* Pd8SbP2 (C2/m), (100) surface, 7.1 Å film: LDA density of states within about 0.2 eV of the Fermi level 0.513 states/eV per atom
* Cd4Hg2SeTe5 (P3m1), P(Te) (site 5 of 5), 1 out of 15: HSE06 calculated widest gap near the Fermi level 0.704 eV, calculated gap between filled and empty levels 0.000 eV
* La4Ga2Al (R-3m), Cu(Ga), 1 out of 8: BLYP density of states within about 0.4 eV of the Fermi level 0.983 states/eV per atom
* Pd2Te3 (R-3), (10-10) facet, film 8.1 angstroms in thickness: r2SCAN density of states within about 0.2 eV of the Fermi level 0.523 states/eV per atom